CH3C(CH2)OH adsorbed on Ru(10-15) by rev-vdW-DF2 (remark: this method missed its lab check on binding energies) -> Gibbs adsorption energy within the harmonic approximation at 200 °C and 10 Pa -0.62 eV, Gibbs adsorption energy within the harmonic approximation at 300 °C and 10 Pa -0.35 eV, Gibbs adsorption energy within the harmonic approximation at 400 °C and 10 Pa -0.08 eV